First-principles data

With DFT (PBEsol), we obtain for tetragonal (P42/nmc) HfO2 with Y on 6.25% of the cation sites and Ta on 6.25% of the cation sites (clamped to the polar phase's (001) plane at -2% biaxial strain, in its own lowest orientation, one quasi-random Hf28Y2Ta2O64 cell) (remark: not checked against measurements; the tetragonal cell is distorted, and is tetragonal only on average) an orientationally averaged ε_∞ of 5.10.